DFT (r2SCAN) gives IrVO5 in C2/c a ΔH_f of -1.58 eV per atom.